Simulation summary

- AlAuSr in Pnma, #62: MACE-MPA-0 (machine-learned potential) volume 24.1 A^3/atom
- Co4Hf8SbSn3 in Cm, #8: r2SCAN+rVV10 volume 19.2 A^3/atom
- AlAsCdSe in R3m, #160: PET-OMAD-S (machine-learned potential) volume 25.1 A^3/atom
- Sr2HfZrO6 in P4/m: DFT-PBEsol volume 13.6 A^3/atom